Simulation summary

| Formula | Symmetry | Case | Method | Remark | Result |
|---|---|---|---|---|---|
| Ge₃Si₃N₈ | R3, #146 | neutral vacant Si site, 28-atom simulation cell | SCAN | - | total spin moment per cell 4 μ_B; maximum site-projected spin moment 0.567 μ_B |
| cubic calcium fluoride | - | substitutional O impurity at the F site, 1 out of 32 | DFT (PBEsol) | - | total spin moment per cell 1 μ_B; maximum site-projected spin moment 0.789 μ_B |
| Ga₄TeSe₂S | P3m1, #156 | substitutional Ge impurity at the Ga site (site 2 of 4), 1 out of 16 | r²SCAN+D3(BJ) | doubtful: the moment doesn't fit the electron count, so bands are partly filled on this k-mesh | total spin moment per cell 0.556 μ_B; maximum site-projected spin moment 0.121 μ_B |
| Sn₂ZnCdO₆ | R3, #146 | neutral vacant Cd site, 40-atom simulation cell | DFT (PBE) | - | total spin moment per cell 2 μ_B; maximum site-projected spin moment 0.198 μ_B |
| β-dipotassium carbonate | - | neutral Cu interstitial defect, 36-atom simulation cell | r²SCAN+D4 | - | total spin moment per cell 1 μ_B |
| Al2SeS | - | Sb substituting for Se in a sheet, 1 in 9 | hybrid DFT (HSE06) | doubtful | total spin moment per cell 1 μ_B |
| cubic barium zirconate | Pm3̄m, #221 | substitutional N impurity at the O site, 16.7% N-doped | vdW-DF2 | - | total spin moment per cell 1 μ_B; maximum site-projected spin moment 0.821 μ_B |
| BiSb₃Se₂Te₄ | R3m, #160 | substitutional Sn impurity at the Sb site (site 1 of 3), 11.1% Sn-doped | DFT (LDA) | doubtful | total spin moment per cell 0.000 μ_B; maximum site-projected spin moment 0.000 μ_B |
| willemite-II silicon nitride | I4̄3d, #220 | substitutional Bi impurity at the Si site, 1 out of 12 | DFT (PBEsol) | doubtful: the moment doesn't fit the electron count, so bands are partly filled on this k-mesh | total spin moment per cell 0.777 μ_B; maximum site-projected spin moment 0.108 μ_B |
| Cd₅S₄Se | Cm, #8 | substitutional Cl impurity at the S site (site 1 of 4), 1 out of 12 | DFT (PBEsol) | doubtful: the moment doesn't fit the electron count, so bands are partly filled on this k-mesh | total spin moment per cell 0.716 μ_B; maximum site-projected spin moment 0.031 μ_B |
| In2GaSbAs2 | P3m1 | Si substituting for Ga (next to 3 As and 1 Sb), 1 in 6 | PW91 | doubtful | total spin moment per cell 0.455 μ_B; maximum site-projected spin moment 0.065 μ_B |
| Al₃GaN₄ | P4̄3m, #215 | substitutional Se impurity at the N site, 1 out of 16 | DFT (r2SCAN) | doubtful | total spin moment per cell 0.156 μ_B; maximum site-projected spin moment 0.013 μ_B |
| Bi₂GeO₅ | Cmc2₁, #36 | neutral F interstitial defect, 32-atom simulation cell | PBE+D3(BJ) | - | total spin moment per cell 1 μ_B; maximum site-projected spin moment 0.296 μ_B |
| NbW₂VS₈ | Pmm2, #25 | substitutional As impurity at the S site (next to 2 Nb and 1 W), 6.25% As-doped | PBE+D3(BJ) | doubtful | total spin moment per cell 0.001 μ_B; maximum site-projected spin moment 0.000 μ_B |
| hafnium titanate (HfTiO₄) | P2₁/m, #11 | neutral H interstitial defect, 24-atom simulation cell | DFT (PBEsol) | - | total spin moment per cell 1 μ_B; maximum site-projected spin moment 0.338 μ_B |
| 1T-SnSe2 | P-3m1 | In substituting for Sn, 1 in 9 | PBEsol+D3(BJ) | doubtful | total spin moment per cell 0.481 μ_B; maximum site-projected spin moment 0.040 μ_B |
| Al₁₂Ga₆P₃Si₂As₁₃ | P31m, #157 | closely spaced impurity pair | DFT (PBE) | doubtful | total spin moment per cell 0.403 μ_B; maximum site-projected spin moment 0.042 μ_B |
| moissanite-6H (silicon carbide) | - | substitutional vanadium impurity at the Si site (site 2 of 3), 1 out of 24 | DFT (PBE) | - | total spin moment per cell 1.001 μ_B; maximum site-projected spin moment 0.916 μ_B |
| Ti₃ZrO₈ | C222, #21 | neutral vacant O site (site 2 of 3), 36-atom simulation cell | DFT (r2SCAN) | doubtful | total spin moment per cell 1.998 μ_B |
| cubic SrTiO3 | Pm-3m | Bi substituting for Ti, 1 in 8 | PBE+U | doubtful | total spin moment per cell 0.407 μ_B; maximum site-projected spin moment 0.087 μ_B |
| SbBr3 | C2/m | Te substituting for Br (site 2 of 2), 1 in 24 | SCAN | - | total spin moment per cell 1 μ_B; maximum site-projected spin moment 0.452 μ_B |
| GaAlAsP | I212121 | Ge substituting for As, 1 in 8 | hybrid DFT (HSE06) | doubtful | total spin moment per cell 1 μ_B |
| WMoS₄ | P6̄m2, #187 | neutral Mo on the S site (next to 3 Mo), (0001)-oriented, in-plane biaxial strain of -1%, supercell size 24 atoms | DFT (LDA) | doubtful | total spin moment per cell 2 μ_B; maximum site-projected spin moment 1.776 μ_B |
| ZrSiC₂ | P3m1, #156 | substitutional As impurity at the C site (site 6 of 6), 1 out of 18 | DFT (PBEsol) | doubtful: the moment doesn't fit the electron count, so bands are partly filled on this k-mesh | total spin moment per cell 0.624 μ_B; maximum site-projected spin moment 0.093 μ_B |